First-principles data

At the HSE06 hybrid DFT level, N substituting for O together with added H near the amorphous SiO<sub>2</sub>/amorphous InGaZnO<sub>4</sub> interface (structural model 2) (6.4 Å into the amorphous InGaZnO4 from interface 1) (remark: one site in one model; includes a wider rearrangement of the stack; an unsure charge correction; its depth differs with its charge; this method missed its lab check) shows a thermodynamic charge-state transition energy (+5/0) measured from the valence band top of amorphous InGaZnO<sub>4</sub> of 1.61 eV.

At the r2SCAN meta-GGA level, W_Ga near the a-HfO<sub>2</sub>/a-InGaZnO<sub>4</sub> interface (2.8 Å into the amorphous InGaZnO4 from interface 1) (remark: one site in one model; one charge is only metastable; the glass itself may hold the carrier) shows a thermodynamic charge-state transition energy (+2/+1) measured from the valence band top of amorphous InGaZnO<sub>4</sub> of 1.80 eV.